Simulation summary

| formula | space group | method | formation energy from the elements [eV per atom] |
|---|---|---|---|
| FeNi2 | I4/mmm | SevenNet-l3i5 (machine-learned potential) | -0.06 |
| GaIn5Sb3As3 | Cm | SevenNet-l3i5+D3(BJ) (machine-learned potential) | -0.11 |